## Ir1 Pt1 W2 (space group Cmmm)
HSE06 results
remark: doubtful: it includes the strain energy of another functional's geometry
structural energy difference relative to the Pmm2 form: 50.25 meV per atom